First-principles data

$\mathrm{Ar_{i}}$ migration in hexagonal Ru (P6$_3$/mmc) (in the fastest direction, within the (001) plane, under 1 bar of Ar, as if the solution stayed dilute and no compound formed) was studied in r2SCAN+rVV10 + harmonic transition-state theory on rescaled r2SCAN geometries and vibrations (remark: not checked against measurements; the small cell strains the interstitial, raising its energy; the small cell strains the saddle, raising its energy), where its log10 permeability in atoms/(m·s) at 100 °C equals -187.7, its log10 permeability in atoms/(m·s) at 400 °C equals -97.3 and its log10 permeability in atoms/(m·s) at 800 °C equals -55.3.